First-principles data

Compound & Symmetry & Method & Remark & Density ρ [g/cm3] \\
\hline
AlSe2 & C2/m & r2SCAN+rVV10 & elastically unstable & 4.24 \\
BaNiO3-type barium titanium selenide & - & r2SCAN+rVV10 & elastically unstable & 5.46 \\
GaNb2Ti & P4/mmm & DFT (r2SCAN) & elastically unstable & 7.51 \\
MgGe2Se3 & Immm & DFT (r2SCAN) & - & 5.15 \\